Simulation summary

crystal & case & theory & remark & shortest magnesium-aluminum distance [Å] & solute-induced expansion normal to the boundary (relative to the clean boundary) [Å] \\
\hline
Mg at the Σ3(112)[1-10] symmetric tilt GB in fcc Al & substituting for Al, 2.56 solute atoms per nm² & r2SCAN & the solute changed the boundary's structure & 2.81 & -0.16 \\